Calculated properties

We ran r2SCAN+D3(BJ) on ordered In0.2Al0.8Sb (I-4, No. 82) and found that its calculated direct gap Eg,dir is 1.617 eV.
We ran r²SCAN on AgCdAlTe3 (Cm, No. 8) and found that its lowest zone-center optical phonon frequency (negative if imaginary) is 29.57 cm^-1.
We ran r2SCAN+D3(BJ) on Y2OH4 (R-3m) and found that its hole effective mass (harmonic mean over directions) is 0.132 m₀.
When Zr4AlAsN2 (P-6m2, No. 187) is calculated with PET-MAD-S 1.6 (machine-learned potential), the B0 is 144 GPa.